Relaxed structures from a DFT study of SiHCl3 adsorbed on Si-terminated Mo3Si(110) precovered with 3.7 PF3 per nm²

They can include metastable forms and reference structures, such as a clean host or a free molecule. Learned potentials proposed many of the starting structures, and made any amorphous part.

A slab (Cl3F15HMo48P5Si25), relaxed in rev-vdW-DF2 with the first 32 atoms held:
97
Lattice="11.9807 0 0 -3.9936 11.2955 0 0 0 25" pbc="T T F"
Si 5.99 0 6
Si 9.984 1.412 6
Si 1.997 2.824 6
Si 5.99 4.236 6
Si -1.997 5.648 6
Si 1.997 7.06 6
Si 5.99 8.472 6
Si -1.997 9.884 6
Mo 0.499 0.706 6.865
Mo 3.494 0.706 6.865
Mo -0.499 3.53 6.865
Mo 8.486 3.53 6.865
Mo 4.493 6.354 6.865
Mo 7.488 6.354 6.865
Mo 0.499 9.178 6.865
Mo 3.494 9.178 6.865
Mo 7.987 0.706 7.729
Mo 5.99 2.118 7.729
Mo 3.994 3.53 7.729
Mo 1.997 4.942 7.729
Mo 0 6.354 7.729
Mo -1.997 7.766 7.729
Mo 7.987 9.178 7.729
Mo 5.99 10.589 7.729
Mo 1.498 2.118 8.594
Mo 10.483 2.118 8.594
Mo 6.489 4.942 8.594
Mo 9.485 4.942 8.594
Mo 2.496 7.766 8.594
Mo 5.491 7.766 8.594
Mo -1.498 10.589 8.594
Mo 1.498 10.589 8.594
Si 0.002 0.003 9.435
Si 3.993 1.401 9.427
Si 7.985 2.831 9.444
Si -0.01 4.232 9.427
Si 3.991 5.644 9.433
Si 7.98 7.062 9.438
Si 0.007 8.472 9.444
Si 3.998 9.877 9.438
Mo 9.402 0.652 10.309
Mo 6.578 0.761 10.309
Mo 5.441 3.447 10.321
Mo 2.555 3.614 10.306
Mo 1.436 6.279 10.321
Mo -1.475 6.455 10.309
Mo -2.519 9.082 10.309
Mo 6.548 9.26 10.322
Mo 1.997 0.7 11.141
Mo -0.006 2.116 11.14
Mo 5.978 6.342 11.142
Mo 3.987 7.75 11.142
Mo 9.977 3.541 11.155
Mo 7.986 4.952 11.15
Mo 2.006 9.18 11.15
Mo 0.013 10.587 11.155
Mo 4.41 1.999 12.028
Mo 0.415 4.825 12.028
Mo 7.572 10.708 12.055
Mo 7.566 2.261 12.258
Mo 3.553 5.025 12.303
Mo 8.385 7.642 12.258
Mo -0.39 7.888 12.258
Mo 4.41 10.453 12.258
Si 2.041 2.886 12.649
Si 6.027 8.524 12.645
Si 6.045 0.104 12.666
Si 9.927 1.319 12.653
Si 5.93 4.191 12.67
Si -1.917 5.734 12.666
Si 1.975 6.988 12.67
Si -2.065 9.799 12.653
P 7.721 2.589 14.621
P 8.084 7.395 14.618
P -0.133 8.142 14.621
P 4.276 10.085 14.618
P 3.451 4.88 14.671
H 7.974 11.287 14.729
F 8.228 4.008 15.101
F 6.841 6.54 15.09
F 3.884 8.629 15.089
F 1.038 9.091 15.102
F 3.997 3.608 15.429
F 2.07 4.972 15.43
F 8.726 1.754 15.522
F 4.218 5.964 15.52
F 9.147 6.658 15.533
F -1.253 8.813 15.522
F 3.227 10.842 15.533
F 6.473 2.459 15.573
F 0.158 6.921 15.573
F 7.853 8.64 15.562
F 5.527 10.282 15.562
Cl 2.58 0.763 15.743
Cl -0.149 2.697 15.738
Si 0.536 0.771 15.874
Cl 7.952 11.265 17.655

A slab (Cl3F15HMo48P5Si25), relaxed in rev-vdW-DF2 with the first 32 atoms held:
97
Lattice="11.9807 0 0 -3.9936 11.2955 0 0 0 25" pbc="T T F"
Si 5.99 0 6
Si 9.984 1.412 6
Si 1.997 2.824 6
Si 5.99 4.236 6
Si -1.997 5.648 6
Si 1.997 7.06 6
Si 5.99 8.472 6
Si -1.997 9.884 6
Mo 0.499 0.706 6.865
Mo 3.494 0.706 6.865
Mo -0.499 3.53 6.865
Mo 8.486 3.53 6.865
Mo 4.493 6.354 6.865
Mo 7.488 6.354 6.865
Mo 0.499 9.178 6.865
Mo 3.494 9.178 6.865
Mo 7.987 0.706 7.729
Mo 5.99 2.118 7.729
Mo 3.994 3.53 7.729
Mo 1.997 4.942 7.729
Mo 0 6.354 7.729
Mo -1.997 7.766 7.729
Mo 7.987 9.178 7.729
Mo 5.99 10.589 7.729
Mo 1.498 2.118 8.594
Mo 10.483 2.118 8.594
Mo 6.489 4.942 8.594
Mo 9.485 4.942 8.594
Mo 2.496 7.766 8.594
Mo 5.491 7.766 8.594
Mo -1.498 10.589 8.594
Mo 1.498 10.589 8.594
Si 0.01 0.005 9.427
Si 3.995 1.405 9.445
Si 7.988 2.835 9.43
Si -0.003 4.231 9.433
Si 3.989 5.652 9.437
Si 7.981 7.058 9.443
Si 0.005 8.468 9.438
Si 3.996 9.888 9.432
Mo 9.425 0.623 10.306
Mo 6.54 0.791 10.321
Mo 5.404 3.474 10.308
Mo 2.58 3.583 10.311
Mo 1.438 6.273 10.318
Mo -1.476 6.449 10.314
Mo -2.519 9.074 10.309
Mo 6.551 9.252 10.319
Mo 0.004 2.12 11.143
Mo 9.982 3.537 11.145
Mo 4 7.779 11.139
Mo 2.009 9.19 11.139
Mo 0.002 10.58 11.149
Mo 2.003 0.695 11.156
Mo 7.976 4.945 11.158
Mo 5.981 6.35 11.15
Mo 7.567 2.236 12.04
Mo 0.412 4.825 12.036
Mo 7.574 10.706 12.025
Mo 4.407 1.973 12.256
Mo 3.574 5.074 12.258
Mo 8.381 7.642 12.26
Mo -0.393 7.893 12.254
Mo 4.431 10.498 12.296
Si 1.964 7.008 12.642
Si 6.051 0.049 12.669
Si 9.938 1.343 12.651
Si 2.042 2.926 12.66
Si 5.93 4.133 12.662
Si -1.919 5.73 12.671
Si 6.014 8.538 12.665
Si -2.078 9.795 12.663
P 4.193 1.62 14.614
P 3.695 5.403 14.624
P 8.138 7.436 14.629
P -0.059 8.177 14.608
P 4.534 10.589 14.661
F 1.157 9.094 15.034
F 3.68 0.192 15.058
F 6.936 6.544 15.141
F 4.104 6.846 15.114
H 10.56 1.804 15.309
F 7.924 0.526 15.449
F 5.921 10.553 15.42
F 3.153 2.43 15.5
F 4.74 4.62 15.525
F 9.248 6.748 15.526
F -1.132 8.88 15.537
F 3.821 9.461 15.497
F 5.414 1.739 15.601
F 2.444 5.202 15.559
F 0.25 6.963 15.562
F 7.899 8.686 15.557
Cl 8.372 3.649 15.691
Si 10.101 2.757 16.344
Cl -0.432 4.168 16.599
Cl 9.748 1.788 18.103

A slab (Cl3F15HMo48P5Si25), relaxed in rev-vdW-DF2 with the first 32 atoms held:
97
Lattice="11.9807 0 0 -3.9936 11.2955 0 0 0 25" pbc="T T F"
Si 5.99 0 6
Si 9.984 1.412 6
Si 1.997 2.824 6
Si 5.99 4.236 6
Si -1.997 5.648 6
Si 1.997 7.06 6
Si 5.99 8.472 6
Si -1.997 9.884 6
Mo 0.499 0.706 6.865
Mo 3.494 0.706 6.865
Mo -0.499 3.53 6.865
Mo 8.486 3.53 6.865
Mo 4.493 6.354 6.865
Mo 7.488 6.354 6.865
Mo 0.499 9.178 6.865
Mo 3.494 9.178 6.865
Mo 7.987 0.706 7.729
Mo 5.99 2.118 7.729
Mo 3.994 3.53 7.729
Mo 1.997 4.942 7.729
Mo 0 6.354 7.729
Mo -1.997 7.766 7.729
Mo 7.987 9.178 7.729
Mo 5.99 10.589 7.729
Mo 1.498 2.118 8.594
Mo 10.483 2.118 8.594
Mo 6.489 4.942 8.594
Mo 9.485 4.942 8.594
Mo 2.496 7.766 8.594
Mo 5.491 7.766 8.594
Mo -1.498 10.589 8.594
Mo 1.498 10.589 8.594
Si 0.01 0.005 9.427
Si 3.995 1.405 9.445
Si 7.988 2.835 9.43
Si -0.003 4.231 9.433
Si 3.989 5.652 9.437
Si 7.98 7.058 9.443
Si 0.005 8.468 9.438
Si 3.996 9.888 9.432
Mo 9.425 0.623 10.307
Mo 6.54 0.791 10.321
Mo 5.404 3.474 10.308
Mo 2.58 3.583 10.311
Mo 1.438 6.273 10.318
Mo -1.477 6.449 10.314
Mo -2.519 9.074 10.309
Mo 6.551 9.252 10.319
Mo 0.004 2.12 11.143
Mo 9.982 3.537 11.145
Mo 4 7.779 11.14
Mo 2.009 9.189 11.139
Mo 0.002 10.579 11.149
Mo 2.003 0.694 11.156
Mo 7.976 4.945 11.159
Mo 5.981 6.35 11.15
Mo 7.567 2.236 12.04
Mo 0.412 4.824 12.035
Mo 7.574 10.706 12.025
Mo 4.407 1.972 12.256
Mo 3.573 5.074 12.259
Mo 8.38 7.641 12.26
Mo -0.393 7.892 12.254
Mo 4.431 10.498 12.296
Si 1.964 7.007 12.642
Si 6.051 0.048 12.669
Si 9.938 1.344 12.652
Si 2.042 2.926 12.66
Si 5.93 4.132 12.663
Si -1.919 5.73 12.671
Si 6.014 8.538 12.665
Si -2.078 9.794 12.664
P 4.196 1.615 14.614
P 3.686 5.397 14.626
P 8.134 7.437 14.63
P -0.059 8.168 14.609
P 4.537 10.591 14.661
F 1.161 9.078 15.04
F 3.691 0.184 15.057
F 6.929 6.548 15.14
F 4.086 6.841 15.122
H 10.574 1.823 15.307
F 7.923 0.527 15.447
F 5.925 10.562 15.418
F 3.151 2.418 15.5
F 4.732 4.616 15.527
F 9.241 6.746 15.528
F -1.13 8.873 15.538
F 3.829 9.462 15.499
F 5.416 1.74 15.601
F 2.433 5.186 15.555
F 0.242 6.949 15.558
F 7.898 8.688 15.557
Cl 8.377 3.648 15.72
Si 10.108 2.752 16.36
Cl -0.435 4.165 16.652
Cl 9.754 1.745 18.097

A slab (F15Mo48P5Si24), relaxed in rev-vdW-DF2 with the first 32 atoms held:
92
Lattice="11.9807 0 0 -3.9936 11.2955 0 0 0 25" pbc="T T F"
Si 5.99 0 6
Si 9.984 1.412 6
Si 1.997 2.824 6
Si 5.99 4.236 6
Si -1.997 5.648 6
Si 1.997 7.06 6
Si 5.99 8.472 6
Si -1.997 9.884 6
Mo 0.499 0.706 6.865
Mo 3.494 0.706 6.865
Mo -0.499 3.53 6.865
Mo 8.486 3.53 6.865
Mo 4.493 6.354 6.865
Mo 7.488 6.354 6.865
Mo 0.499 9.178 6.865
Mo 3.494 9.178 6.865
Mo 7.987 0.706 7.729
Mo 5.99 2.118 7.729
Mo 3.994 3.53 7.729
Mo 1.997 4.942 7.729
Mo 0 6.354 7.729
Mo -1.997 7.766 7.729
Mo 7.987 9.178 7.729
Mo 5.99 10.589 7.729
Mo 1.498 2.118 8.594
Mo 10.483 2.118 8.594
Mo 6.489 4.942 8.594
Mo 9.485 4.942 8.594
Mo 2.496 7.766 8.594
Mo 5.491 7.766 8.594
Mo -1.498 10.589 8.594
Mo 1.498 10.589 8.594
Si 0.003 0.004 9.43
Si 3.993 1.401 9.428
Si 7.986 2.831 9.445
Si -0.01 4.232 9.428
Si 3.99 5.644 9.433
Si 7.981 7.062 9.437
Si 0.007 8.473 9.445
Si 3.998 9.879 9.437
Mo 9.399 0.652 10.31
Mo 6.577 0.763 10.31
Mo 5.441 3.446 10.321
Mo 2.556 3.615 10.31
Mo 1.436 6.279 10.322
Mo -1.473 6.455 10.31
Mo -2.518 9.079 10.31
Mo 6.547 9.258 10.316
Mo 1.998 0.699 11.14
Mo -0.007 2.117 11.14
Mo 5.978 6.342 11.143
Mo 3.986 7.75 11.143
Mo 9.976 3.544 11.159
Mo 7.987 4.956 11.151
Mo 2.01 9.183 11.151
Mo 0.016 10.587 11.159
Mo 4.412 1.996 12.029
Mo 0.411 4.825 12.029
Mo 7.574 10.712 12.026
Mo 7.574 2.271 12.254
Mo 3.549 5.02 12.309
Mo 8.386 7.649 12.262
Mo -0.383 7.898 12.255
Mo 4.417 10.457 12.263
Si 6.024 8.52 12.639
Si 6.054 0.108 12.671
Si 9.935 1.312 12.657
Si 2.036 2.879 12.652
Si 5.927 4.193 12.67
Si -1.916 5.744 12.671
Si 1.978 6.986 12.67
Si -2.075 9.804 12.658
P 7.749 2.653 14.613
P 8.1 7.497 14.633
P -0.082 8.191 14.613
P 4.377 10.146 14.634
P 3.405 4.824 14.67
F 8.162 4.112 15.066
F 1.147 9.081 15.063
F 6.85 6.682 15.156
F 4.031 8.698 15.166
F 3.954 3.542 15.412
F 2.007 4.877 15.404
F 8.832 1.908 15.502
F 7.913 8.782 15.524
F -1.152 8.949 15.505
F 5.654 10.407 15.518
F 6.529 2.453 15.588
F 4.142 5.904 15.553
F 9.171 6.776 15.553
F 0.154 6.976 15.587
F 3.342 10.917 15.554
